DFT results

Q: What does r²SCAN give for vanadium iridium boride (V2IrB2) [#58]?
A: The theoretical energy gap is 0.00 eV.

Q: What does r²SCAN give for the (001) surface plane of Ruddlesden-Popper Sr3Mo2O7 [#139]?
A: The E_vac − E_F is 1.58 eV.